Calculated properties

[WC] Rb3CrTe4 (rubidium chromium telluride) (I-43m, #217), -0.5% biaxial strain in the (001) plane: magnetic moment per atom = 0.1 μB/atom
[PBEsol] intermetallic RuCo4Cu3 (Pmmm, #47): magnetic moment per atom = 0.9 μB/atom
[r2SCAN] intermetallic Co3Pd2 (R-3m, #166), spins ferromagnetic: magnetic moment per atom = 1.3 μB/atom
[revTPSS] CoNiAl4O8 (cobalt nickel aluminum oxide) (F-43m, #216) (remark: not the ground state): magnetic moment per atom = 0.4 μB/atom